Simulation summary

| Formula | Space group | Case | Theory | Remark | Result |
|---|---|---|---|---|---|
| MFM capacitor at V = 0 (film: Pca21 Hf0.5Zr0.5O2 (001), both electrodes: TiN (111) with Ti termination) | - | 8 cation planes, ordered alloy model, TiN in the rock-salt structure strained to fit the film, abrupt interfaces with a single polar domain, P counted from cubic fluorite, top-interface first electrode plane with its metal swapped for Al, polarized away from the top interface | PBEsol with a finer k-mesh on r²SCAN+rVV10 geometries | the same calculation in HSE06 missed its lab check; the film became distorted at an interface | Φn (P pointing away from the interface) 0.66 eV; n-type Schottky barrier with polarisation pointing towards the interface 0.31 eV; depth of the valence-band maximum below the electrode Fermi level (P away from the interface) 3.35 eV; hole Schottky barrier height with polarization pointing toward the interface 3.70 eV |
| gas-phase proton-transfer reaction Ti(CH3)Cl3 + H2O2 → Ti(CH3)(OOH)Cl2 + HCl | - | - | CCSD(T)//ωB97X-D3(BJ) | the same calculation in ωB97M-V missed its lab check on transition metals' reaction enthalpies | enthalpy of reaction at 298 K -5.1 kJ mol⁻¹ |
| hydroxyl-covered hexagonal La2O3(0001) bearing 10.0 OH groups per square nanometer | - | O atom (in C5H7O2; bonded to C, and to La of the surface) of reacted acetylacetone (enol) (split into C5H7O2 (on La) and H (on O)), areal coverage of 0.83 per square nanometer | r²SCAN ΔSCF on r²SCAN+rVV10 geometries | its lab check passed, but had no case like this; one of several forms of this termination; the surface is metastable, as it has a lower form; other products may be lower; a little less sure, as it converged slowly | O 1s BE (vs. E_vac of the adsorbate-free surface, one-point calibration to experiment) 535.09 eV |
| wurtzite aluminum nitride | P63mc | defect pair of a Zr-on-Al substitution and a Zn-on-Al substitution, charge -1, spin 1/2, about Cs symmetry, nucleus: N with 3 Al at 1.84 to 1.87 Å and 1 Zr at 2.13 Å, 2.13 Å from the atom with the most spin, mean of 2 alike | PBEsol on HSE06 geometries | - | isotropic hyperfine parameter A_iso of ¹⁴N -1.27 MHz; ¹⁴N dipolar HFCC A_dip (A∥ = A_iso + 2A_dip) 1.56 MHz; e²Qq/h (¹⁴N) -0.65 MHz; atomic spin population (Voronoi partitioning) 0.047 electrons |
| near-interface V_O, amorphous Al2O3 on 1L MoS2 | - | 3.7 Å from interface 1 in a-Al2O3, coordinated by 3 Al | HSE06+D3(BJ) | one site in one model; this method missed its lab check | isotropic hyperfine coupling constant A_iso of the 27Al nucleus with the most spin density, charge state +1 471.6 MHz |
| Ga-Zn-O in the amorphous phase (Ga:Zn at. ratio 5:1) | - | O atom (bonded to 3 Ga; 2.83 Å from the defect) (the higher in coupling of 2 such) at an O vacancy holding one H (charge -1; as H on metal; the missing O was bonded to 2 Ga and 1 Zn; nearest metals Ga at 1.6 Å, Ga at 1.6 Å, Zn at 2.3 Å, Ga at 2.9 Å and Ga at 3.1 Å) | r2SCAN | such values missed their lab check; a learned potential made the glass; metals trap two of the electrons | ¹⁷O C_Q 5.96 MHz; EFG asymmetry parameter η 0.39 |
| theta-alumina | C2/m | defect pair of a missing Al atom and a N-on-O substitution, charge +3, spin 1/2, on the Al site with 4 O at a mean 1.77 Å and the O site with 3 Al at a mean 1.83 Å, about Cs symmetry, nucleus: O with 1 N at 1.34 Å and 3 Al at 2.15 to 2.17 Å, 1.34 Å from the atom with the most spin | HSE06 | - | principal component of A(¹⁷O) with the smallest absolute value -1.62 MHz; intermediate-magnitude principal value of the ¹⁷O hyperfine tensor -5.96 MHz; ¹⁷O HFC principal value Aii (greatest in magnitude) -82.2 MHz; core-polarisation term of the isotropic ¹⁷O HFCC 18.3 MHz |
| amorphous HfO2 with 6.7 OH groups/nm² | - | C atom (in C2H5Zn; bonded to 3 H and C) of the adsorbed product of the step O-H* + ZnEt2 → O-ZnEt* + C2H6, areal coverage of 0.84 per square nanometer | r²SCAN ΔSCF on r²SCAN+rVV10 geometries | its lab check passed, but had no case like this; one small patch, and a learned potential made the glass; the product may have lower forms | C 1s BE (vs. E_vac of the adsorbate-free surface, one-point calibration to experiment) 289.05 eV |
| reaction TiI4(g) + 7/3 SiH3CH3(g) → TiSi(s) + 4/3 SiI3CH3(g) + 3 H2(g) + CH4(g) | - | - | r²SCAN+rVV10//rev-vdW-DF2 | this method missed its lab check, putting depositions too far uphill | reaction energy without zero-point or thermal corrections -0.38 eV; reaction free energy ΔG(T = 200 °C, pi = 1 bar for each gas) -1.23 eV; reaction free energy ΔG(T = 300 °C, pi = 1 bar for each gas) -1.39 eV; reaction free energy ΔG(T = 400 °C, pi = 1 bar for each gas) -1.56 eV |
| reactant complex of the gas-phase protolysis SiH(N(CH3)2)3 + HCOOH → Si(N(CH3)2)3(OCHO) + H2 | - | calculated as a singlet | PW6B95-D3(BJ)//ωB97X-D3(BJ) | not checked against measurements | enthalpy at 298 K with respect to the infinitely separated reactants -41.0 kJ mol⁻¹ |
| the aqueous cleavage of the Sn-O bond of Sn(OH)3-OIn(OH)2(H2O) (a cluster model of an oxide of In, Ga, Zn or Sn, such as IGZO or ITO) by acid hydrolysis with H3O⁺ | - | 3 further explicit waters, etchant at 1 mol/L, hydrolysis | LC-ωPBE-D3(BJ)/SMD//B3LYP-D4 | this method missed its lab check; includes the metal's uptake of water; the metal may hold too few waters; forms with a further bridge, which can be much lower, were left out | ΔGRC relative to isolated reactants (T = 25 °C) -119.3 kJ mol⁻¹; free energy of the activated complex relative to the isolated reactants, Sn-O rupture and H transfer, 25 °C -64.7 kJ mol⁻¹; Gibbs free energy of the product complex relative to the separated reactants at 25 °C -90.1 kJ mol⁻¹ |
| bare Ru(0001) | - | ordered monolayer of the phosphonic acid C6H2F5O3P (R-PO(OH)2 → RPO3H* + ½ H2, R = pentafluorophenyl), 2.65 molecules per nm², 1 per cell | BEEF-vdW on rev-vdW-DF2 geometries | not checked against measurements | energy of reaction per attached molecule starting from the unfunctionalised substrate and the gas (negative if downhill) -1.74 eV; bare-substrate work function 5.24 eV |
| cubic diamond (carbon) | - | substitutional Ti, M_tot = 0 μ_B at q = 0, M_tot = 1 μ_B at q = -1 | HISS | such values missed their lab check | E_rel (q = 0, from the q = -1 geometry) 0.07 eV; mean number of phonons emitted (Huang–Rhys factor) on relaxing in charge state 0 from the charge -1 geometry 2.1; 1D effective phonon energy ħΩ, charge 0, 0/-1 CCD 34 meV; E_rel (q = -1, from the q = 0 geometry) 0.81 eV; mean number of phonons emitted (Huang–Rhys factor) on relaxing in charge state -1 from the charge 0 geometry 25; 1D effective phonon energy ħΩ, charge -1, 0/-1 CCD 33 meV |
| ligand redistribution RuCl4(g) + SiH2Cl2(g) → RuHCl3(g) + SiHCl3(g) | - | - | transition-state theory with Eckart tunneling on ωB97M-V//ωB97X-D3(BJ) | not checked against measurements; a ground state's spin is unsure | log10 of the fraction of collisions leading to reaction at 100 °C (high-pressure limit) -14.3; log10 of the fraction of collisions leading to reaction at 200 °C (high-pressure limit) -12.5; log10 of the fraction of collisions leading to reaction at 300 °C (high-pressure limit) -11.3; log10 of the fraction of collisions leading to reaction at 400 °C (high-pressure limit) -10.5 |
| the reaction SiH3CH3* → CH3* + SiH3* on Si-terminated tetragonal MoSi2(112) precovered with 3.6 (Cp) per nm² | - | 1.65 nm² cell | harmonic transition-state theory on rev-vdW-DF2 | this method missed its lab check on clean surfaces' barriers; the layer rearranges into a higher form than its reference, and a lower one may exist; the barrier may be too high, as the path starts above the reactants' lowest state; the search may have missed a lower arrangement of the layer | log10 of the reverse rate constant in s⁻¹ at 300 °C, per site at unit coverages -8.4 |
| Hf0.25Zr0.75O2 with the monoclinic P21/c structure, Ba acceptors on 3.12% of the cation sublattice, O-site vacancies (1.56%) providing charge compensation | - | σ = 0, single SQS configuration, Zr24Hf7BaO63 | r²SCAN+rVV10 | - | lattice angle β 98.9 °; V per cation 35.06 Å3 |
| MoN (molybdenum mononitride) | Pnma | Ca diffusion via vacancies, on the Mo site, paired with a V_Mo, axes b < c < a | RPBE on r²SCAN geometries | not checked against measurements; the perfect host can distort, which makes this less sure; a structure wasn't relaxed in its final electronic state | vacancy–solute binding energy, positive for attraction 0.67 eV |
| the reaction SiF* → F* + Si* on Si-terminated HfSi(210) (axes b < c < a) | - | - | optB88-vdW//rev-vdW-DF2 | the same calculation in rev-vdW-DF2 missed its lab check | reaction barrier measured from the adsorbed reactant 0.17 eV |
| H-terminated Si(111) (one H per top Si atom) with 1.7 HCl per nm² adsorbed | - | reaction HCl(g) → HCl(surface, split or whole), surface unit cell of 1.15 nm² | RPA@PBEsol//r²SCAN+rVV10 | r2SCAN+rVV10 missed its lab check on metals; a rebuilt layer, which a real surface needn't reach | cumulative average reaction energy up to this coverage, starting from zero -0.39 eV |
| O-atom transfer Ir(CH2CHCH2)(CO)2(g) + N2O(g) → IrO(CH2CHCH2)(CO)2(g) + N2(g) | - | - | ωB97X-D3(BJ) | - | entropy change of the reaction at 298 K and 1 bar 16.3 J/(mol K); zero-point energy correction to the reaction enthalpy -6.7 kJ mol⁻¹ |
| monoclinic ZrO2 | P21/c | Cl on O's site next to interstitial H, charge -1, spin 1/2, on the O site with 3 Zr at a mean 2.09 Å, about C1 symmetry, nucleus: Zr with 6 O at 2.12 to 2.30 Å and 1 Cl at 2.47 Å, with the most spin | r²SCAN on HSE06 geometries | not checked against measurements | ⁹¹Zr quadrupole coupling constant CQ -24.7 MHz |
| aqueous F⁻/NH4⁺ cleavage of the Ge–Ge bond in Ge(GeH3)3–GeH3, a cluster model for germanium | - | with 3 extra waters treated explicitly, 1 mol L⁻¹ preassembled etchant, direct pathway involving no adduct | ωB97M-V/C-PCM//B3LYP-D4 | this method missed its lab check | ΔGRC relative to isolated reactants (T = 25 °C) 52.1 kJ mol⁻¹; G(intermediate) − G(separated reactants) at 25 °C (bond broken, new group on the center) 148.3 kJ mol⁻¹; TS2 free energy referenced to the free reactants (H-transfer step, T = 25 °C) 176.1 kJ mol⁻¹; Gibbs free energy of the product complex relative to the separated reactants at 25 °C 86.0 kJ mol⁻¹ |
| Bi adatom on Al(111) | - | - | transition-state theory on PBEsol with r²SCAN+rVV10's prefactor | the same calculation in r2SCAN+rVV10 missed its lab check on barriers; only a scale, as the barrier is under 3 kT | hop frequency per pathway in the easiest direction at 400 °C 8.5e+10 s⁻¹ |
| TaSi2 (tantalum disilicide) | P6222 | Zr diffusion via vacancies, occupying the Ta lattice site, associated with a missing Ta atom | r2SCAN | - | net atomic charge of Zr from Bader analysis, lowest-energy state 1.35 e; magnetic moment of Zr in the lowest-energy state 0 μB; ΔV_rel (ground state) 1.2 Å3; shortest Zr-Si distance in the lowest-energy state 2.64 angstrom; shortest Zr-Ta distance in the lowest-energy state 3.22 angstrom |